Calculated properties

crystal & space group & method & modulus of elasticity in shear [GPa] & modulus of elasticity [GPa] \\
\hline
ordered In$_{0.5}$Ga$_{0.25}$Al$_{0.25}$P & P222$_1$ & r2SCAN+rVV10 & 43 & 109 \\